Compound & Symmetry & System & Functional & Result \\
\hline
2H-silicon & - & uniaxial strain ε = -1% along [0001] & WC & lowest optical phonon at the zone centre (negative if imaginary) 88.06 cm⁻¹ \\
LaIn & Cmcm & - & DFT-PBEsol & energy of formation -0.5 eV/atom \\